| crystal | space group | case | theory | remark | binding energy of an extra silver atom to the host lattice [eV] |
|---|---|---|---|---|---|
| tetragonal Cd4Li8PbSn3Te16 | P-4m2 | Ag_i | r²SCAN+rVV10 | may include the filling of a band | -0.30 |